DFT results

Within DFT (r2SCAN), BaMnP₂S₈ (space group P3̄) is found to have a modulus of the manganese nuclear quadrupole coupling e²Qq/h of 5.76 MHz, a highest nuclear quadrupole resonance frequency of manganese of 1.73 MHz, a V_zz at the P nucleus of -1.93 ×10²¹ V/m² and a η_Q(P) of 0.00.
RbCuMnCl₅ (space group C2/c) was studied in r2SCAN+U+rVV10, where its modulus of the copper nuclear quadrupole coupling e²Qq/h equals 78.1 MHz, its highest nuclear quadrupole resonance frequency of copper equals 39.1 MHz, its V_zz at the Mn nucleus equals -3.22 ×10²¹ V/m², its η_Q(Mn) equals 0.75, its modulus of the manganese nuclear quadrupole coupling e²Qq/h equals 25.7 MHz and its highest nuclear quadrupole resonance frequency of manganese equals 7.07 MHz.
Within DFT (r2SCAN), Ba₆H₈S (space group R3̄) is found to have a modulus of the sulfur nuclear quadrupole coupling e²Qq/h of 2.06 MHz and a highest nuclear quadrupole resonance frequency of sulfur of 1.03 MHz.
Within DFT (r2SCAN), TiV₃S₈ (space group P6₃mc) is found to have a modulus of the vanadium nuclear quadrupole coupling e²Qq/h of 3.38 MHz and a highest nuclear quadrupole resonance frequency of vanadium of 0.723 MHz.